DFT results

PBE+D3(BJ) predicts that WCrS₂Se₂ (P3m1) (-2% (0001) biaxial strain) (remark: without LO-TO splitting) has a top zone-centre optical mode of 475 1/cm. PET-MAD-S 1.6 (machine-learned potential) predicts that intermetallic YAl₂ (Fd3̄m) (remark: without LO-TO splitting) has a top zone-centre optical mode of 363 1/cm. PBEsol gives scandium lutetium nitride (Sc₃LuN) (Pm3̄m) (remark: without LO-TO splitting) a top zone-centre optical mode of 332 1/cm. PBE gives hexagonal close-packed Ti (remark: without LO-TO splitting) a top zone-centre optical mode of 179 1/cm.